First-principles data

amorphous In-Ga-Zn oxide (In:Ga:Zn = 5:1:6), O atom (bonded to 1 Ga and 3 Zn; 2.76 Å from the defect) at an O vacancy holding two H (charge 0; as one H on metal and a hydroxyl; the missing O was bonded to 2 In and 1 Ga; nearest metals Ga at 1.9 Å, In at 2.3 Å, In at 2.5 Å, Zn at 3.2 Å and Zn at 3.8 Å) by HSE06 on r²SCAN geometries (remark: such values missed their lab check; a learned potential made the glass; it may ionize in a larger cell) => ¹⁷O quadrupole coupling constant (C_Q) 2.40 MHz
interstitial hydrogen near the interfaces of SiO$_2$ with the two polar faces of 4H-SiC (model 3), 2.0 Å into the amorphous SiO2 from interface 2, the C face, (000-1), of 4H-SiC against SiO2, bonded to 1 C at charge +1, bonded to 1 C at charge -1, Fermi level at the VBM of 4H-SiC, against H2 molecules by r²SCAN (remark: one site in one model; includes a wider rearrangement of the stack; its depth differs with its charge; not checked against measurements) => formation energy of the -1 charge state 0.84 eV